Computed values

Within HSE06, a single Nb-for-W substitution in a freestanding 2H-WSe2 monolayer strained in plane to εxx = εyy = −2% (remark: depends on the cell's size; not checked against measurements) is found to have an E_form (neutral) relative to body-centered cubic Nb and W of -0.73 eV. Within ωB97M-V/SMD//B3LYP-D4, the third activated complex of the reaction in which an aqueous HF2⁻ ion breaks the molybdenum–oxygen bond of the MoO3 model compound MoO2(OH)-OMoO2OH (3 further explicit waters, etchant at 1 mol/L, a path on which the metal first binds the new group; at this point: Mo-O breaks) is found to have a partial charge on the central Mo from IAO population analysis of 1.99 e and an IAO partial charge of the leaving oxygen atom of -0.75 e. Within PBEsol, HfO2 (Pca2₁) doped with Te at 6.25% of the cation sublattice (cell and ions relaxed to zero stress, single Hf30Te2O64 SQS cell) is found to have an average low-frequency dielectric constant at constant strain of 23.8, a long-axis (a) static dielectric constant, strain-clamped of 22.0, an ε22^S (static) of 26.2 and a static dielectric tensor component ε33 at fixed strain, with 3 along the polar axis c of 23.2. Within r2SCAN+rVV10, MoCl5 adsorbed on a full inhibitor layer of dichlorodimethylsilane (bound by SiMe2Cl2 + H* → SiC2H6Cl* + HCl; 3.6 per nm²) on amorphous Al2O3 with 7.2 OH per nm² (1.11 nm² cell) (remark: one patch of a glass that a learned potential made; the slab has a lower form) is found to have a closest Cl···H contact, Cl of the molecule to H of an inhibitor of 2.71 Å, a height of the precursor's Mo relative to the undisturbed layer's topmost non-H atom of 2.6 Å and a Q_Bader(adsorbate) of -0.02 e. The He interstitial in TiSi2 [Fddd] (minimum-energy configuration, He dissolved from the elemental gas) was studied in r2SCAN+rVV10 on rescaled r2SCAN geometries (remark: not checked against measurements), where its solution energy without ZPE correction equals 3.97 eV and its energy of solution corrected for zero-point vibrations using r2SCAN frequencies equals 4.08 eV. Within harmonic transition-state theory on optB88-vdW//rev-vdW-DF2, the reaction AlH(N(CH3)2)2* → Al(N(CH3)2)2* + H* on Al/Co-terminated CoAl(110) (remark: the same calculation in rev-vdW-DF2 missed its lab check on barriers) is found to have a log10 of the rate constant of the forward reaction in s⁻¹ at 200 °C of 12.9, a log10 of the rate constant of the forward reaction in s⁻¹ at 300 °C of 13.1, a log10 of the rate constant of the forward reaction in s⁻¹ at 400 °C of 13.1, a common logarithm of the rate constant of the back reaction in s⁻¹ per site, at 300 °C and unit coverages of 12.8 and a log10 of the fraction of gas-phase collisions with the surface that lead to reaction at 300 °C of 0.0. Within r2SCAN, an O atom (bonded to 1 In and 2 Ga; 2.68 Å from the defect) at an O vacancy (charge 0; the missing O was bonded to 3 In and 1 Ga; nearest metals In at 1.4 Å, Ga at 2.1 Å, In at 2.3 Å, In at 2.6 Å and Zn at 3.3 Å) in amorphous indium gallium zinc oxide with an atomic ratio of In:Ga:Zn = 3:2:1 (remark: not checked against measurements; a learned potential made the glass; it may ionize in a larger cell; with the core hole its sign may differ) is found to have an initial-state oxygen 1s core-electron binding energy minus its mean value in the film without defects of -0.31 eV and an O 1s binding energy shift without final-state effects, relative to the same atom in the absence of the defect of 0.29 eV. Within r2SCAN, an In atom (bonded to 6 O; 3.24 Å from the defect) at interstitial H (charge -1; as a hydroxyl; nearest metals In at 2.4 Å, Zn at 2.5 Å, Ga at 2.6 Å, Zn at 2.9 Å and In at 3.0 Å) in amorphous InGaZnO4 (remark: such values missed their lab check, which had only other elements; a learned potential made the glass; the structure isn't a minimum in HSE06; it may ionize in a larger cell; metals trap two of the electrons, and in HSE06 such forms are almost never as stable as charge +1; the sign means little, as η is near 1) is found to have a ¹¹⁵In quadrupolar coupling constant C_Q of -193 MHz and an EFG asymmetry parameter η of 0.98.